{"compound": "gas-phase reaction MoH2Cp2 + cyclo[NHSiH2NHSiH2] → MoH(cyclo[NSiH2NHSiH2])Cp2 + H2", "system": "second reactant: a molecular model of a silazane ring of two Si; surface modeled: silicon nitride", "method": "r²SCAN-D4//ωB97X-D3(BJ)", "remark": "not checked against measurements; a structure keeps a stray imaginary mode", "enthalpy of activation at 298 K (singlet pathway, from separated reactants) [kJ/mol]": 212.2}
{"compound": "a free-standing (112) film of 8 cation layers cut from tetragonal (P42/nmc) HfO2", "system": "indexed on a 3.6 × 3.6 × 5.2 Å cell, with 3 × (O replaced by 2 F) on each face per 36 Å² cell", "method": "one-shot HSE06 on r²SCAN+rVV10 orbitals and geometries", "remark": "this method missed its lab check; it may have no barrier to the lower form; only metastable; the k-mesh can miss a band edge", "ionization energy from the bulk VBM at the surface with the higher vacuum level [eV]": 10.82, "ionisation energy I from bulk Ev at the face with lower E_vac [eV]": 10.77}
{"compound": "IrAl", "space_group": "Pm-3m", "system": "freestanding [111]-oriented nanowire, 2 nm in diameter,, 122 atoms per repeat, as Al61Ir61, 300 K, current along the wire", "method": "r²SCAN", "remark": "not checked against measurements", "G_ball (ΔEF = -0.2 eV) [G₀]": 7.58, "G_ball (ΔEF = -0.1 eV) [G₀]": 8.07, "G_ball (ΔEF = +0.1 eV) [G₀]": 12.6, "G_ball (ΔEF = +0.2 eV) [G₀]": 15.4}
{"compound": "amorphous mixed oxide of indium, gallium and zinc in the atomic proportions 1:2:1", "system": "O atom (bonded to 2 In and 2 Ga; 3.53 Å from the defect) at an O vacancy (charge 0; the missing O was bonded to 1 In and 3 Ga; nearest metals Ga at 1.4 Å, In at 2.0 Å, Ga at 2.3 Å, Ga at 2.6 Å and Ga at 3.5 Å)", "method": "r²SCAN", "remark": "not checked against measurements; a learned potential made the glass; with the core hole its sign may differ", "initial-state chemical shift of the O 1s binding energy from its mean in the defect-free film [eV]": -0.41, "initial-state O 1s core-level binding energy shift relative to the same atom in the defect-free structure [eV]": 0.01}
{"compound": "bulk GaP (F-43m) in which Zn substitutes for 6.25% of the Ga (N_Zn = 1.5×10²¹ cm⁻³)", "system": "periodic array of neutral dopants, at the undoped r2SCAN lattice, no spin-orbit coupling", "method": "LAK on r²SCAN geometries", "remark": "not checked against measurements", "rigid-band EV − EF of the undoped host at the same hole density [eV]": 0.324, "Fermi-level density of states N(EF) for the same number of holes in rigid host bands [per eV per cm³]": 7.6e+21}
{"compound": "vitreous WO3", "system": "reaction W-O + H2 → W-H + H-O of one molecule with one W-O bond, at one 1.83 Å bond picked as typical, with the attacked W bonded to 6 O, and the leaving O to 2 W at an angle of 112° to the bond, at the transition state", "method": "r²SCAN+rVV10", "remark": "a learned potential made the glass; its cells are open ones, with large voids; reducing the cations instead may be far more favourable; the attacked bond doesn't fully break", "imaginary frequency ωi of the unstable mode in an otherwise rigid glass [1/cm]": 1287, "distance between the attacked W and the leaving O [Å]": 2.00, "interatomic distance from the attacked W center to the attacking H of the reacting molecule [Å]": 1.89, "distance of the transferred hydrogen from the incoming molecule's attacking hydrogen [Å]": 1.02, "distance between the leaving O and the transferred H [Å]": 1.22}
{"compound": "aqueous species Au(C2H3O2)(OH)⁻", "system": "linear, singlet, ligand bound by 1 carboxyl O; ligand, in any protonation state: acetate", "method": "B3LYP-D4/C-PCM with 12 explicit outer waters", "average bond distance between Au and the carboxyl O of the ligand [Å]": 2.053, "mean Au–OH bond distance [Å]": 2.017, "number of hydrogen bonds donated to outer-sphere water molecules": 1, "number of hydrogen bonds accepted from outer-sphere water molecules": 6}
{"compound": "TiO2 (anatase, 16 f.u.) with Ti partially replaced by 3 V and 1 Li", "system": "lowest arrangement found, stress-free, space group P1, the ideal anatase cell's axes a ≤ b, single domain at 0 K and fixed strain", "method": "r²SCAN+rVV10 with PBEsol's Born charges and ε∞", "remark": "this method missed its lab check; the cell is polar, so this may be a frozen ferroelectric's response", "εr along b between E = −1 and +1 MV/cm": 61.3, "polarisation response to a 1 MV/cm field along b, in the less polarisable sense [μC/cm²]": 5.29, "energy stored per unit volume in a 1 MV/cm field along the stiffer of the ±b directions [J/cm³]": 2.49, "P_ind along b at 1 MV/cm (softer field polarity) [μC/cm²]": 5.38, "energy-storage density W at E = 1 MV/cm (E ∥ b, softer polarity) [J/cm³]": 2.57}